First-principles data

Task: estimate the HSE06 result for Cs$_{4}$H$_{4}$Se$_{3}$S [Cm] (remark: doubtful: it includes the strain energy of another functional's geometry).
Answer: excess enthalpy over a mechanical mixture of P21/m CsHS and P21/m CsHSe 1.313 meV per atom